With HSE06, as a correction to r²SCAN+rVV10, we obtain for trigonal CaZn2N2(0001) (P-3m1) (remark: about 0.6 eV less on a face of like energy) a HSE06-calculated ionization energy (IE) of 4.23 eV and a depth of the HSE06 conduction band edge below the vacuum level at the most stable surface of 2.15 eV. With HSE06, as a correction to r²SCAN+rVV10, we obtain for monoclinic Cu2HgSiTeS3(110) (Cm) (remark: from the mean of two faces 0.5 eV apart; a learned potential puts a cut that couldn't be used 0.06 J/m² lower) a HSE06-calculated ionization energy (IE) of 5.27 eV and a depth of the HSE06 conduction band edge below the vacuum level at the most stable surface of 4.03 eV. Calculations on the (11-20) surface of GdBiS3 (R3c) with HSE06, as a correction to r²SCAN+rVV10 (remark: a learned potential puts a cut that couldn't be used 0.19 J/m² lower) yield a HSE06-calculated ionization energy (IE) of 5.84 eV and an EA (HSE06) of 3.47 eV. With HSE06, as a correction to r²SCAN+rVV10, we obtain for monoclinic CuAlTeSe(010) (Cc) (atoms: as cut) a HSE06-calculated ionization energy (IE) of 5.21 eV and an EA (HSE06) of 2.80 eV. With HSE06, as a correction to r²SCAN+rVV10, we obtain for ZnGa2O4 spinel(100) a HSE06-calculated ionization energy (IE) of 7.54 eV and a depth of the HSE06 conduction band edge below the vacuum level at the most stable surface of 3.08 eV. With HSE06, as a correction to r²SCAN, we obtain for the (10-14) surface of CaZrN2 (R-3m) (atoms: as cut) a HSE06-calculated ionization energy (IE) of 4.19 eV and an EA (HSE06) of 2.78 eV. With HSE06, as a correction to r²SCAN+rVV10, we obtain for beta-Bi2Ti4O11(110) a HSE06-calculated ionization energy (IE) of 6.89 eV and an EA (HSE06) of 3.30 eV. With HSE06, as a correction to r²SCAN+rVV10, we obtain for the (111) surface of Bi2MoO6 (Cmce) (remark: a learned potential puts a cut that couldn't be used 0.08 J/m² lower; the crystal distorts in a learned potential) a HSE06-calculated ionization energy (IE) of 6.81 eV and a depth of the HSE06 conduction band edge below the vacuum level at the most stable surface of 5.90 eV.